First-principles data

formula  space group  system  method  remark  result
Fe2Pt  Fd-3m  -  r²SCAN  -  largest atom-resolved magnetic moment 2.90 Bohr magnetons; net magnetization 1.80 T; abs(P(E$_{F}$)) 49 %; energetic preference for ferromagnetism over the lowest-lying alternative ordering 204 meV per magnetic atom
(110) cubic Zr$_{6}$Cu$_{7}$Zn$_{16}$ surface  Fm$\bar{3}$m, #225  -  r²SCAN  -  surface formation energy 1.66 J m-2
orthorhombic Fe$_{3}$Al$_{2}$Ge$_{4}$  Cmcm, #63  u: 6.6, double counting: fixed, bands: pbesol, kelvin: 600  PBEsol+DMFT at 600 K with U = 6.6 eV and a fixed double counting, paramagnetic  -  gap in the paramagnetic DMFT spectral function 0.0 eV; DFT+DMFT mass enhancement factor 1.36; Sommerfeld coefficient γ per formula unit from DMFT 17.8 mJ/(mol K²); largest long-lived local moment along one axis in paramagnetic DMFT 0.24 Bohr magnetons; highest DMFT-calculated instantaneous local moment along the quantization axis 1.706 Bohr magnetons
orthorhombic Ba$_{10}$Gd$_{3}$Y$_{2}$Cu$_{15}$O$_{35}$  Pmmm, #47  -  r²SCAN  -  magnetic moment 0.00 μ_B/atom
monoclinic Sr$_{3}$Al$_{2}$O$_{6}$  C2/m, #12  -  r²SCAN  -  mean atomic volume 18.0 Å³/atom
orthorhombic Cr$_{2}$TiO$_{5}$  Cmcm, #63  -  r²SCAN  -  mass per unit volume 4.38 g/cc; decomposition energy ΔE$_{d}$ (compound minus competing phases) 42 meV atom⁻¹; atomization energy per atom 5.95 eV/atom
tetragonal Ca$_{2}$Mg$_{2}$As$_{2}$O  I4/mmm, #139  -  r2SCAN+rVV10  -  mass per unit volume 3.72 g/cc; decomposition energy ΔE$_{d}$ (compound minus competing phases) 6 meV atom⁻¹; atomization energy per atom 4.20 eV/atom
orthorhombic Ga$_{2}$SiO$_{5}$  Pnnm, #58  -  r2SCAN, at 300 K with vibrations  -  r2SCAN volume at room temperature including vibrational effects 11.77 Å³/atom
Nb4GaC2  P63/mmc  -  r²SCAN  -  mean atomic volume 14.4 Å³/atom
(01$\bar{1}$) triclinic Na$_{4}$FeAl$_{3}$O$_{8}$ surface  P1, #1  -  r²SCAN  may be polar  surface formation energy 1.32 J m-2
monoclinic ThRuSi$_{2}$  P2$_{1}$/m, #11  -  r²SCAN  -  heat of formation -0.89 eV/atom
tetragonal Cr$_{5}$B$_{2}$P  I4/mcm, #140  -  r²SCAN  the magnetic order is undecided  magnetic moment 0.51 μ_B/atom